compound, space group, system, functional, result
yttrium monoaluminate(001) surface, Pnma, 7.7 Å thin film, HSE, electron affinity 2.28 eV
Zr-Fe-Cu compound Zr4FeCu3, P4/mmm, "V(Cu)^0 (site 1 of 2), 32-atom cell, chemical potentials of the pure elements", GGA-PBEsol, formation energy 1.21 eV